We ran transition-state theory on optB88-vdW//r2SCAN+rVV10 (no better than guessing on published processes) on the initial uptake of GeCl4 with no inhibitor on bare buckled-dimer Ge(100)-p(2×2) vs a-SiO$_2$ (4.1 OH/nm²) (10 Pa precursor partial pressure) (remark: r2SCAN+rVV10 missed its lab check on sticking probabilities; first steps on ideal surfaces, not a film's selectivity; one patch of a glass that a learned potential made; the reference surface relaxed to a lower form; the slab has a lower form; this approach missed its lab check on selectivity; uptake on SiO2 may be too high) and found that its common logarithm of the uptake rate on bare Ge normalized to that on SiO$_2$ at 400 °C is 5.2, its common logarithm of the uptake rate on bare Ge normalized to that on SiO$_2$ at 500 °C is 4.6 and its common logarithm of the uptake rate on bare Ge normalized to that on SiO$_2$ at 600 °C is 4.0.